1. α-cristobalite SiO2(101) with a single-silanol surface concentration of 4.9 × 10¹⁴ cm⁻², reaction Zn-O-H* + SiCl4 → Zn-O-SiCl3* + HCl (next cycle's ligand exchange; following O-H* + ZnMe2 → O-ZnMe* + CH4 and then O-ZnMe* + H2O → O-Zn(OH)* + CH4; the grafted Zn is bonded to one O and one OH of the surface), simulation cell of area 1.63 nm²: HSE06-D3(BJ)//r²SCAN+rVV10 (remark: not checked against measurements; other bonds change too) ΔE from infinitely separated reactants to infinitely separated products -0.70 eV, energy of reaction with all products still adsorbed, relative to the isolated reactants -0.87 eV, gaseous product desorption energy 0.17 eV
2. reaction Ru(Me-amd)2(CO)2* → Ru(CH3NC(CH3)NCH2)(Me-amd)(CO)2* + H* on Ru(10-15) precovered with 1.8 Me-amd per nm², 1.69 nm² cell, Me-amd: N,N'-dimethylacetamidinate: optB88-vdW//rev-vdW-DF2 (remark: the same calculation in rev-vdW-DF2 missed its lab check on clean surfaces' barriers) reaction barrier measured from the adsorbed reactant 0.82 eV, saddle-point energy with respect to the gaseous reactant -3.28 eV
3. initially bare cubic TaN(100), after adsorbing 15.6 H per nm², 0.77 nm² cell: r²SCAN+rVV10 (remark: a rebuilt layer, which a real surface needn't reach; r2SCAN+rVV10's magnetism here may be an artefact; the slab may be too thin; the starting surface has a lower form) back bonds broken per computational cell 17
4. the reaction AlH(CH3)* → Al(CH3)* + H* on Al-terminated D023-ZrAl3(110): rev-vdW-DF2 d(Al–H) at the transition state for the bond being cleaved 3.25 Å, abs(ν_imag) at the TS, rigid slab 281 1/cm, net Bader charge on the adsorbate in the activated complex -0.78 e, zero-point vibrational energy correction to the forward reaction barrier -0.06 eV
5. TiN (titanium nitride) (No. 225), ordered Si-for-Ti substitution (1 per 8 Ti sites), neutral Ti7SiN8 cell of symmetry Fm-3m, in tension along [100], other stresses relaxed: r2SCAN meta-GGA (remark: past the peak, where the crystal may have given way) transverse strain perpendicular to the loading direction and to [010] at 14.1% tensile strain -2.3 %
6. reaction Al(CH3CH(CH2)CH3)3* → Al(CH3CH(CH2)CH3)2* + CH3CH(CH2)CH3* on Al/Sc-terminated Al3Sc(111) precovered with 2.0 (MeCp) per nm², A = 2.03 nm²: harmonic transition-state theory on r²SCAN+rVV10//rev-vdW-DF2 (remark: the same calculation in rev-vdW-DF2 missed its lab check on clean surfaces' barriers; the surface itself rearranges; may be too fast, as any rise to the separated fragments isn't counted) decadic logarithm of the forward rate coefficient in s⁻¹ at 200 °C 7.9, decadic logarithm of the forward rate coefficient in s⁻¹ at 300 °C 8.6, decadic logarithm of the forward rate coefficient in s⁻¹ at 400 °C 9.1
7. zinc blende GaP, Sn_P center, +1 charge state, spin-1, near-C_3v symmetry: HSE06 hybrid DFT (remark: the ground state is unsure) net unpaired spin on all gallium atoms combined 0.61 electrons, net unpaired spin on all phosphorus atoms combined 0.83 electrons, net unpaired spin on all tin atoms combined 0.56 electrons
8. rock salt ZnO with Ge on 4.17% of the cation sites and compensating vacancies on 4.17% of the cation sites, stress-free, one quasi-random Zn44Ge2O48 cell: r²SCAN+rVV10 (remark: this method missed its lab check) energy difference from the wurtzite phase, E − E_wurtzite 89.0 meV per formula unit
9. Si-Si bond cleavage in SiF3-SiH2OH (a cluster model of silicon) by HF2⁻ in aqueous solution, 3 added explicit waters, c(etchant) = 1 mol/L, along the associative path: r²SCAN-D4/SMD//B3LYP-D4 (remark: this method missed its lab check) relative free energy ΔG of the bond-cleaved intermediate Int3 bearing a new group on the centre at 25 °C (separated reactants taken as zero) 16.2 kJ/mol, G(TS4) − G(separated reactants) for Si–O bond formation at 25 °C 28.4 kJ/mol, ΔG(INT4) vs. separated reactants, bond cleaved and new group bound to the center, 25 °C 2.4 kJ/mol, Gibbs free energy change from the isolated reactants to the fifth transition state, which involves 3 hydrogen transfers, at 25 °C 2.0 kJ/mol, relative free energy of the product complex (PC) at 25 °C, with the sum of the isolated reactants set to zero -176.6 kJ/mol
10. amorphous InGaO_x (In/Ga = 3/1), O atom (bonded to 2 In and 1 Ga; 3.92 Å from the defect) at interstitial H (charge -1; as a hydroxyl; nearest metals In at 2.5 Å, In at 2.5 Å, In at 2.8 Å, In at 3.0 Å and In at 3.3 Å): HSE06 on r²SCAN geometries (remark: such values missed their lab check; a learned potential made the glass; it may ionize in a larger cell; metals trap two of the electrons, and in HSE06 such forms are almost never as stable as charge +1; includes a lasting rearrangement of the glass) ¹⁷O NMR quadrupolar coupling parameter C_Q 4.76 MHz
11. SiCl/Ti5Si3(0001), Si/Ti-terminated surface, A = 1.44 nm²: rev-vdW-DF2 (remark: not checked against measurements; at best metastable in rev-vdW-DF2; the program warned about an electronic state) average formation energy per adsorbate at a coverage of 5.6 nm⁻², relative to gas-phase SiH4, HCl and H2 -1.59 eV
12. ordered Hf0.5Zr0.5O2 (No. 7), La_Hf-H_i pair, polar orthorhombic phase, Hf and Zr in alternate (001) planes, charge -2, C1 symmetry, local vibrational mode: the 3rd highest of 3: r2SCAN meta-GGA Δω_harm (H→D at the defect) -293.5 1/cm, H/D wavenumber ratio in the harmonic approximation on deuteration of the defect 1.347, ¹⁶O → ¹⁸O isotope shift of the harmonic frequency for an O atom 2.22 Å from the defect H atom -1.8 1/cm
13. bare m-ZrO2(-111), reaction Zr(NMe2)4 → Zr(NMe2)3* + NMe2* (dissociative adsorption), simulation cell of area 1.33 nm²: r²SCAN+rVV10 (remark: other bonds change too; the saddle covers only a later part of the step; so low a frequency is only rough) lower limit for the imaginary reaction-coordinate frequency of the activated complex 46 1/cm
14. non-crystalline In–Ga–Zn oxide with [In]:[Ga]:[Zn] = 2:1:3, O atom (bonded to 1 In, 1 Ga and 3 Zn at 1.90 to 2.50 Å), quenched sample no. 4, free of defects: LAK on r²SCAN geometries (remark: such values missed their lab check; a learned potential made the glass) ¹⁷O NMR quadrupolar coupling parameter C_Q 3.22 MHz
15. insertion channel of the gas-phase SiHCl + TaCl5 reaction leading to Ta(SiHCl2)Cl4: r²SCAN-D4//ωB97X-D3(BJ) (remark: the same calculation in ωB97M-V missed its lab check on transition metals' reaction enthalpies; an atom bridges the metal and another atom in the product) ΔrH(298 K) -175.0 kJ/mol
16. t-HfO2:Lu (P42/nmc) with 6.25% Lu on the cation sublattice and 1.56% charge-compensating V_O on the O sublattice, lattice-matched to the polar phase's (111) plane under 0% biaxial strain, own minimum-energy orientation, cation disorder from a single Hf30Lu2O63 SQS: r2SCAN meta-GGA (remark: not checked against measurements) smallest of the three pseudocubic lattice parameters 5.081 Å, second-longest pseudocubic lattice parameter 5.087 Å, max(apc, bpc, cpc) 5.191 Å